We ran PET-MAD-S 1.6 (machine-learned potential) on the calcium cadmium germanide CaCdGe (P4/nmm) (at the lattice parameters of CaMgGe) and found that its lowest optical-branch frequency at the BZ center (negative for an imaginary mode) is 80.51 cm^-1.
We ran DFT (r2SCAN) on ZnSiPSb (Cc) (+1.5% equibiaxial strain in (001), other strain components zero) and found that its lowest optical-branch frequency at the BZ center (negative for an imaginary mode) is 78.34 cm^-1.